* In3P2As(1 0 0) surface (Imm2, orthorhombic), film thickness 6.3 Å: revPBE (remark: doubtful: it includes the strain energy of another functional's geometry) surface energy 0.5 J m⁻²
* ZrTi2Ga4 (I4/mmm), neutral Ti vacancy, 28-atom cell, from the pure elements: r2SCAN meta-GGA ΔE_f 2.2 eV